Simulation summary

When a Ti-for-Si substitution (TiSi) in 4H-silicon carbide (ground-state configuration in each charge state) is calculated with hybrid DFT (HSE06) (remark: a charge isn't stable at this strain; not checked against measurements), the formation enthalpy change of the defect in charge state -1 with -2% equibiaxial strain in the (001) plane, Fermi energy at the valence-band edge is 387 meV.

When a Nb-for-Ga substitution (NbGa) in wurtzite gallium(III) nitride (space group P6_3mc, no. 186) is calculated with hybrid DFT (HSE06) (remark: a further charge may be stable), the most positive stable charge state is 2 e and the lowest thermodynamically stable charge state is 0.00 e.